{"compound": "AlNi", "space_group": "Pm-3m", "system": "Ta randomly substituted for Al, 6.1 per 100 lattice sites, or 12% of the Al sites, begun with parallel moments, atoms at rest, averaged over directions", "method": "LDA + Kubo-Greenwood on PBEsol geometries", "spin-up residual resistivity (spin parallel to the initial moments) [μΩ cm]": 130, "ρ0↓ (↓ = spin antiparallel to the starting moments) [μΩ cm]": 130}
{"compound": "Zr2Si", "space_group": "I4/mcm", "system": "vacancies created by randomly removing Zr atoms, 6.2 per 100 lattice sites, or 9% of the Zr sites, begun with parallel moments, atoms at rest, averaged over directions", "method": "LDA + Kubo-Greenwood on PBEsol geometries", "remark": "from only one cell; not fully relaxed; relaxed without spin", "spin-up residual resistivity (spin parallel to the initial moments) [μΩ cm]": 270, "ρ0↓ (↓ = spin antiparallel to the starting moments) [μΩ cm]": 270}
{"compound": "amorphous Co35Mo65", "system": "melt-quenched, begun with parallel moments, atoms at rest", "method": "r²SCAN + Kubo-Greenwood on PBEsol geometries", "remark": "the same calculation in PBEsol missed its lab check on glasses; this functional tends to overestimate metals' moments; a learned potential made the glass", "residual resistivity of the spin channel parallel to the starting moments [μΩ cm]": 210, "channel-resolved ρ0, spin antiparallel to the initial moments [μΩ cm]": 230}